GaAuBi2 (space group R3m, No. 160) by N12-SX -> calculated VBM–CBM gap 0.0 eV
InAl2NP2 (space group P3m1), at 16 GPa by PBE0 -> calculated VBM–CBM gap 1.9 eV
SbSeCl (space group R3m, No. 160) by HSE06+D3(BJ) -> calculated VBM–CBM gap 1.5 eV
NbVAu2Al2 (space group C2/m, No. 12) by r2SCAN -> calculated VBM–CBM gap 0.0 eV
CdZnAl4O8 (space group R3m, No. 160) by r2SCAN -> calculated VBM–CBM gap 3.1 eV
B4N3P (space group Pm, No. 6) by LAK -> calculated VBM–CBM gap 1.6 eV
NaTlS2 (space group R-3m) by r2SCAN -> calculated VBM–CBM gap 1.0 eV
Mg8SeSTe6 (space group Pm, No. 6), ε_[010] = -1%, uniaxial by PBEsol -> calculated VBM–CBM gap 2.3 eV
KO (space group P63/mmc, No. 194) by HSE06 -> calculated VBM–CBM gap 4.2 eV
Nb2V3Fe (space group R-3m, No. 166), (0001) biaxial strain, ε = +3% by MS1 -> calculated VBM–CBM gap 0.0 eV
In3GaSe4 (space group Cmcm, No. 63) by HISS -> calculated VBM–CBM gap 1.0 eV
SnSi2 (space group I-4m2), +2% biaxial strain in the (001) plane, other dimensions held by HSE06 -> calculated VBM–CBM gap 0.8 eV